{"formula": "RbK3Hg2O4", "sg": "Amm2", "xc": "PBE", "remark": "doubtful: it includes the strain energy of another functional's geometry", "energy of mixing from K2HgO2 and Rb2HgO2 in the I4/mmm structure [meV/atom]": 6.986}